Computed values

Compound  Space group  System  Method  Remark  Result
MnFe  P$\bar{6}$m2  Mo substituting for Fe, 1 out of 18  r2SCAN+rVV10  -  mean density of states in a window of roughly ±0.4 eV centred on E$_F$ 1.147 states/eV per atom
Cr$_2$Ta$_2$C$_3$  P$\bar{1}$  neutral Cr self-interstitial, 35-atom supercell, referenced to the pure elements  r2SCAN-L  doubtful: it includes the strain energy of another functional's geometry  ΔE$_f$ 4.31 eV
Ca$_2$Pt$_7$GaSi$_3$  I$\bar{4}$m2  -  optB88-vdW  -  mean density of states in a window of roughly ±0.4 eV centred on E$_F$ 0.293 states/eV per atom
K$_2$FeO$_6$I  Fm$\bar{3}$m  neutral He interstitial, supercell size: 40 atoms  PBEsol+DMFT  not the ground state  largest persistent d-electron local moment in the paramagnet 4.664 μB; max. instantaneous d moment 4.698 μB